Crystal & Symmetry & Case & Theory & Remark & Result \\
\hline
ordered WSe0.75Te1.25 & Cm, #8 & - & rev-vdW-DF2 & doubtful & direction-averaged hole mass m_h (harmonic mean) 1.411 mₑ \\
YF3 & P6_3/mmc, #194 & - & SCAN & - & direction-averaged hole mass m_h (harmonic mean) 2.363 mₑ \\
C10H8N2 & P2_1/c, #14 & external pressure of 4.5 GPa & r2SCAN+D3(BJ) & - & direction-averaged hole mass m_h (harmonic mean) 2.150 mₑ \\
BiAlCl6 & R-3, #148 & - & TASK & doubtful & direction-averaged hole mass m_h (harmonic mean) 1.602 mₑ \\
Mg2Zn3Se2O3 & P1, #1 & - & r2SCAN meta-GGA & - & direction-averaged hole mass m_h (harmonic mean) 1.850 mₑ \\
ZnBiAlSeTe3 & P1, #1 & - & r2SCAN meta-GGA & doubtful & direction-averaged hole mass m_h (harmonic mean) 0.363 mₑ \\
K2AcBiSe4 & P2/m, #10 & - & r2SCAN meta-GGA & - & direction-averaged hole mass m_h (harmonic mean) 1.001 mₑ \\
HfAl2F8 & C2/m, #12 & +1% (010) biaxial strain & GLLB-SC & doubtful & direction-averaged hole mass m_h (harmonic mean) 2.754 mₑ \\
ZnAl2SnO6 & R3, #146 & ordered, space group R3, 77% unlike pairs & r2SCAN meta-GGA & - & direction-averaged hole mass m_h (harmonic mean) 2.211 mₑ; energy relative to the R3 ordering with 100% unlike pairs 5.136 meV atom⁻¹ \\
pyrochlore Ca2Ta2O7 & - & uniaxial ε_[111] = +1.6%, ε_⊥ = 0 & r2SCAN meta-GGA & - & direction-averaged hole mass m_h (harmonic mean) 1.751 mₑ; strain-induced change in total energy 2.965 meV atom⁻¹; uniaxial stress (tension positive) 4.985 GPa \\
SbNO & Cc & - & r2SCAN meta-GGA & - & direction-averaged hole mass m_h (harmonic mean) 2.628 mₑ; G_VRH 10.74 GPa; Hill Young's modulus E_H 27.76 GPa; Hill-averaged Poisson ratio 0.293; polycrystalline P-wave velocity 2.963 km/s \\
SiO2 & P6_322, #182 & - & DFT (PBEsol) & - & direction-averaged hole mass m_h (harmonic mean) 1.667 mₑ \\
anti-Ruddlesden–Popper Ca4Bi2O & - & +2.4% [001]/[100] shear strain & vdW-DF-C09 & - & direction-averaged hole mass m_h (harmonic mean) 0.191 mₑ; strain-induced change in total energy 1.123 meV atom⁻¹; shear stress τ 0.585 GPa \\
Sb2S3 & R-3c & at 1.5 GPa & r2SCAN meta-GGA & - & direction-averaged hole mass m_h (harmonic mean) 0.625 mₑ; median photon energy hν for optical transitions 3.619 eV \\
HgZn3Se2Te2 & Pmm2, #25 & - & DFT (PBEsol) & doubtful: the gap is so narrow that the bands may be inverted & direction-averaged hole mass m_h (harmonic mean) 0.084 mₑ \\
HfO2 & Pbcn & -1.5% uniaxial strain along [001] & HSE06 hybrid DFT & doubtful & direction-averaged hole mass m_h (harmonic mean) 2.556 mₑ \\
VPO5 & P42/mbc & +2% uniaxial strain along [001], other dimensions held & WC & doubtful & direction-averaged hole mass m_h (harmonic mean) 6.055 mₑ \\
Ba3SSe2 & Immm, #71 & +4.5% [001]/[100] shear strain & TASK & - & direction-averaged hole mass m_h (harmonic mean) 0.624 mₑ \\
CO2-III & Cmce & at 4 GPa & DFT-LDA & - & direction-averaged hole mass m_h (harmonic mean) 1.950 mₑ \\
SnClI & Pnma, #62 & - & optB88-vdW & doubtful & direction-averaged hole mass m_h (harmonic mean) 0.642 mₑ \\
K2Al2S3Te & C2, #5 & keeping the Ag2Al2S3Te lattice & DFT (PBEsol) & - & direction-averaged hole mass m_h (harmonic mean) 0.779 mₑ \\
MgCdHg2Te4 & Pmm2 & - & SCAN+rVV10 & - & direction-averaged hole mass m_h (harmonic mean) 0.097 mₑ \\
C5N4 & R3c & - & rev-vdW-DF2 & doubtful & direction-averaged hole mass m_h (harmonic mean) 3.010 mₑ \\
GeSe2 & I-42d, #122 & external pressure of 8 GPa & r2SCAN meta-GGA & - & direction-averaged hole mass m_h (harmonic mean) 0.312 mₑ \\